Calculated properties

With mTASK, we obtain for Nb4Al3 (space group I4/mmm) (-3% biaxial strain in the (001) plane) a density of states N(E) averaged over approximately EF ± 0.2 eV of 0.735 states/eV per atom.
Calculations on Ta2AuAl (space group I4/mmm) with GW (G0W0@PBEsol) yield a density of states N(E) averaged over approximately EF ± 0.2 eV of 0.473 states/eV per atom and a ⟨vF⟩ of 5.139 10⁵ m/s.
Calculations on Ni3B2 (space group Immm) with r²SCAN yield a density of states N(E) averaged over approximately EF ± 0.2 eV of 0.366 states/eV per atom.
With LDA, we obtain for Al2Zr2TeSe (space group P4mm) a density of states N(E) averaged over approximately EF ± 0.2 eV of 0.697 states/eV per atom.
With r2SCAN+rVV10, we obtain for D022 VAl3 (space group I4/mmm) a density of states N(E) averaged over approximately EF ± 0.2 eV of 0.213 states/eV per atom and a ⟨vF⟩ of 2.037 10⁵ m/s.
With r²SCAN, we obtain for Pd5CuAg4 (space group P4/mmm) (on the lattice of Pd5CuIn4) (remark: doubtful) a density of states N(E) averaged over approximately EF ± 0.2 eV of 0.433 states/eV per atom.
Calculations on LuNi5 (space group P6/mmm) (+2% uniaxial strain along [0001]) with HSE06 (remark: doubtful: the run may have ended in a false, metastable or unconverged electronic or spin state) yield a density of states N(E) averaged over approximately EF ± 0.2 eV of 0.349 states/eV per atom, a spin polarization near the Fermi level of -32.11 % and a highest spin moment of any atom of 0.847 μB.
Calculations on Sr2LiAgIn4Pb2 (space group Amm2) with HSE03 yield a density of states N(E) averaged over approximately EF ± 0.2 eV of 0.167 states/eV per atom.
Calculations on Pd3In (space group Pm-3m) (+1.2% biaxial strain in the (110) plane) with SCAN+rVV10 yield a density of states N(E) averaged over approximately EF ± 0.2 eV of 0.769 states/eV per atom, a ⟨vF⟩ of 3.734 10⁵ m/s, a strain energy of 2.938 meV atom⁻¹ and an average in-plane normal stress (+ tensile, − compressive) of 2.773 GPa.
With AM05, we obtain for ZrNiAuSi2 (space group I-4m2) a density of states N(E) averaged over approximately EF ± 0.2 eV of 0.357 states/eV per atom.
With optB86b-vdW+SOC, we obtain for CaFeSb2 (space group P4/nmm) (at 3 GPa) a density of states N(E) averaged over approximately EF ± 0.2 eV of 0.672 states/eV per atom, a highest spin moment of any atom of 1.354 μB and a highest atom-resolved orbital moment mL in absolute value of 0.079 μB.
Calculations on Nb2IrAl5 (space group C2/m) with v2-sregTM yield a density of states N(E) averaged over approximately EF ± 0.2 eV of 0.550 states/eV per atom.
With LDA, we obtain for NiRhAl4 (space group P3m1) (remark: doubtful) a density of states N(E) averaged over approximately EF ± 0.2 eV of 0.436 states/eV per atom.
Calculations on inverse Heusler Mn2CoGe (space group F-43m) (+3.6% uniaxial strain along [110]) with PBEsol+SOC (remark: doubtful) yield a density of states N(E) averaged over approximately EF ± 0.2 eV of 0.801 states/eV per atom, a highest spin moment of any atom of 2.661 μB and a highest atom-resolved orbital moment mL in absolute value of 0.031 μB.
With r²SCAN, we obtain for WC-type MoC (+1.5% biaxial strain in the (0001) plane, other dimensions held) a density of states N(E) averaged over approximately EF ± 0.2 eV of 0.206 states/eV per atom, a ⟨vF⟩ of 5.671 10⁵ m/s, a strain energy of 11.99 meV atom⁻¹ and an average in-plane normal stress (+ tensile, − compressive) of 11.93 GPa.
With GGA-PBEsol, we obtain for TiMoN (space group I41md) (+2% uniaxial strain along [110]) a density of states N(E) averaged over approximately EF ± 0.2 eV of 0.814 states/eV per atom, a strain energy of 3.875 meV atom⁻¹ and a σ (uniaxial, tension positive) of 5.511 GPa.